DFT results

La4 Mg3 (space group Cmmm), substitutional Al impurity at the Mg site, 1 in 12; DFT-HSE06; substitutional energy: -0.62 eV